Calculated properties

## amorphous In-Ga-Zn-O (In:Ga:Zn = 3:1:1), In atom (bonded to 5 O; to 6 O without the defect; 3.11 Å from the defect) at an O vacancy holding one H (charge +1; as H on metal; the missing O was bonded to 2 In and 2 Zn; nearest metals Zn at 1.8 Å, In at 2.2 Å, Zn at 2.6 Å, In at 3.1 Å and Ga at 3.1 Å)
r2SCAN meta-GGA results
remark: not checked against measurements; a learned potential made the glass; without the cell's charged background, about 0.2 eV higher per unit of positive charge; with the core hole its sign may differ
initial-state indium 1s core-electron binding energy minus its mean value in the film without defects: 0.23 eV
initial-state In 1s core-level shift (CLS) from the same atom's binding energy in the pristine structure: 0.39 eV

## orthorhombic YRhGe (Pnma), r2SCAN-relaxed structure, b < a < c
r²SCAN + SOC results
areal ballistic conductance for transport normal to the (111) plane: 0.357 ×10¹⁵ S/m²

## interstitial O in amorphous InGaZnO4, at a site where it rests at charge 0 as a peroxide ion, with O bonded to In at 2.16 Å, In at 2.40 Å, and O bonded to Ga at 1.86 Å, In at 2.24 Å, Fermi level at the conduction band minimum, against ½O2
HSE06 hybrid DFT results
remark: a learned potential made the glass; not checked against measurements, and a related check on crystals missed; one site in one model
defect formation energy, q = 0: 1.02 eV
defect formation energy, q = -2: -1.51 eV

## tetragonal GeSi3 (P-4m2), Li substituting for Si, chemically ordered alloy, 2g lattice site, coordination shell of 2 Si and 2 Ge with mean radius 2.38 Å
DD-RSH-CAM results
remark: a charge may not be stable; this method missed its lab check on levels
ZPL energy for hole capture by the -1 charge state: 0.57 eV
dFC (hole capture, initial charge state -1): 0.18 eV
average phonon energy ⟨ħω⟩ for hole trapping at a defect of charge -1: 26 meV
lower bound on the HR factor for hole capture at charge -1: 6.8
classical hole capture barrier (q = -1): 0.22 eV
luminescence band maximum for radiative capture of a hole by the defect with charge -1: 0.39 eV

## oxidative addition reaction Ir(acac)(g) + SiH2Cl2(g) → Ir(SiH2Cl)(acac)Cl(g), acac: acetylacetonate
ωB97M-V//ωB97X-D3(BJ) results
remark: this method missed its lab check on transition metals' reaction enthalpies
H(products) − H(reactants) at 298 K: -241.4 kJ mol⁻¹
Gibbs free energy of reaction at 100 °C and 1 bar: -179.9 kJ mol⁻¹
Gibbs free energy of reaction at 200 °C and 1 bar: -162.1 kJ mol⁻¹
Gibbs free energy of reaction at 300 °C and 1 bar: -144.4 kJ mol⁻¹
Gibbs free energy of reaction at 400 °C and 1 bar: -126.7 kJ mol⁻¹

## YAl3N4 (Cm), Sb on Al's site, an ordered alloy, on the 2a site with 4 N neighbours at a mean 1.96 Å, in the growth that favours it most, with chemical potentials relative to the elements of 0 eV for Sb and -2.23 eV for Al
r²SCAN with HSE06 band edges results
remark: the host itself is unstable; the chemical potentials are unsure; not checked against measurements
charge-state +2 formation energy (EF at the VB maximum): -1.32 eV
charge-state +1 formation energy (EF at the VB maximum): 0.56 eV
charge-state 0 formation energy (EF at the VB maximum): 2.47 eV
charge-state -1 formation energy (EF at the VB maximum): 5.38 eV
charge-state -2 formation energy (EF at the VB maximum): 8.22 eV
defect formation enthalpy with the Fermi energy at midgap: 2.39 eV

## amorphous In-Ga-Zn-O (In:Ga:Zn = 2:3:1), Ga atom (bonded to 4 O at 1.83 to 1.91 Å), pristine, quenched model 1
r2SCAN meta-GGA results
remark: such values missed their lab check; a learned potential made the glass
nuclear quadrupole coupling constant C_Q of ⁷¹Ga: 20.9 MHz
ηQ: 0.57

## orthorhombic Ni2Si (Pnma), jump of one matrix nickel atom into an adjacent vacant nickel site, diffusion step of 2.56 Å between Ni sites, from 4c (closest atom Si, 2.32 Å away) to 4c (closest atom Si, 2.29 Å away), displacement -0.13, 0, -0.35 in lattice coordinates
r2SCAN meta-GGA results
remark: not checked against measurements
migration energy Em: 1.14 eV
reverse migration barrier: 1.13 eV